{"compound": "rhombohedral perovskite lanthanum aluminum oxide", "system": "tantalum atom occupying an aluminum lattice site (Ta_Al)", "method": "HSE06", "nearest-neighbour Ta–O distance, charge state +2 [Å]": 1.95, "magnitude of the Ta displacement from its lattice site for defect charge +2 [Å]": 0.00, "nearest-neighbour Ta–O distance, charge state +1 [Å]": 1.99, "magnitude of the Ta displacement from its lattice site for defect charge +1 [Å]": 0.00, "nearest-neighbour Ta–O distance, charge state 0 [Å]": 2.02, "magnitude of the Ta displacement from its lattice site for defect charge 0 [Å]": 0.00}
{"compound": "wurtzite beryllia", "system": "tantalum in an interstitial position (Taᵢ)", "method": "DD-RSH-CAM", "remark": "the guest may have taken a host atom's site", "nearest-neighbour Ta–O distance, charge state +4 [Å]": 1.86, "nearest-neighbour Ta–O distance, charge state +3 [Å]": 1.90, "nearest-neighbour Ta–O distance, charge state +1 [Å]": 1.98}